Task: estimate the r²SCAN result for GaAlN2 [Pmc21].
Answer: volume 10.9 Å3/atom

Task: estimate the r2SCAN+U result for Cu3Ga2W2O12 [Pn-3, #201].
Answer: volume 10.5 Å3/atom

Q: What does r²SCAN give for Ni35IrTe24 [Pm]?
A: The volume is 17.4 Å3/atom.

Q: What does HSE06+D3 give for InAl2As3 [Cc, #9]?
A: The volume is 23.6 Å3/atom.

Q: What does r2SCAN+rVV10 give for Na4Sn3GeP4 [R3m, #160]?
A: The volume is 24.6 Å3/atom.

Q: What does r²SCAN give for barium superoxide [I41/amd, #141]?
A: The volume is 40.1 Å3/atom.

Task: estimate the r²SCAN result for K2Pt5Cu43 [P3, #143].
Answer: volume 14.0 Å3/atom

Task: estimate the HSE result for InB3O5 [P212121, #19].
Answer: volume 13.2 Å3/atom

Task: estimate the r2SCAN+rVV10 result for Tl6SiCS7 [P1, #1] (nonmagnetic calculation).
Answer: volume 26.1 Å3/atom

Task: estimate the r2SCAN+rVV10 result for Ca2CuAsTe [P63/mmc, #194].
Answer: volume 24.1 Å3/atom

Task: estimate the r2SCAN+rVV10 result for BaGaSbO [P63mc, #186].
Answer: volume 25.7 Å3/atom

Task: estimate the r2SCAN+D4 result for Li2YBiTe [R-3m, #166].
Answer: volume 27.5 Å3/atom

Q: What does r²SCAN give for Ba7HgTe7 [P4/nmm, #129]?
A: The volume is 42.9 Å3/atom.

Q: What does r2SCAN+U give for Na4Ni5Nb2O12 [P2, #3]?
A: The volume is 10.8 Å3/atom.

Task: estimate the r²SCAN result for D019 Co3Pt.
Answer: volume 12.0 Å3/atom

Task: estimate the r²SCAN result for Zr4NbAgIn2 [I4/mcm].
Answer: volume 21.5 Å3/atom

Q: What does r2SCAN+D4 give for TaMoTe4 [Pmma]?
A: The volume is 26.5 Å3/atom.

Task: estimate the r²SCAN result for RuNbO4 [Pbcn, #60].
Answer: volume 11.0 Å3/atom

Q: What does r²SCAN give for Ni4GaAl3 [Im-3m, #229]?
A: The volume is 11.7 Å3/atom.

Task: estimate the r²SCAN result for Mn2FeN3 [P63/mmc, #194].
Answer: volume 10.6 Å3/atom

Task: estimate the r2SCANh result for BaThAlAs3 [Pnma, #62].
Answer: volume 29.1 Å3/atom

Q: What does r²SCAN give for LaRhSi [P4/nmm]?
A: The volume is 22.0 Å3/atom.

Task: estimate the r²SCAN result for Au4Zn [C2/m, #12].
Answer: volume 16.9 Å3/atom

Task: estimate the r²SCAN result for strontium selenogallate [Fddd, #70].
Answer: volume 27.1 Å3/atom